DFT (LDA) gives TaW2Mo2C5 (P-6m2) (P-6m2 order with 7% unlike pairs) (remark: doubtful: it includes the strain energy of another functional's geometry) a formation energy of -0.29 eV/atom.
DFT (LDA) predicts that Cu2Ga2HfSnO8 (Imm2) (remark: doubtful: it includes the strain energy of another functional's geometry) has a formation energy of -2.00 eV/atom.
DFT-PBE gives CoRuGeSi (P2_1) a formation energy of -0.37 eV/atom.
MACE-MPA-0 (machine-learned potential) gives Hf2ZrNbO8 (Amm2) a formation energy of -3.34 eV/atom.
DFT (LDA) predicts that PbCdSe2 (P-6m2) (remark: doubtful: it includes the strain energy of another functional's geometry) has a formation energy of -0.24 eV/atom.
DFT (LDA) gives NaLiAsPN4 (I-4) (remark: doubtful: it includes the strain energy of another functional's geometry) a formation energy of -0.61 eV/atom.
PET-OMAD-S+D3(BJ) (machine-learned potential) predicts that NaPSSe (R3m) has a formation energy of -0.52 eV/atom.
MACE-MPA-0 (machine-learned potential) gives Zr3Fe4Sb2 (P-62m) a formation energy of -0.34 eV/atom.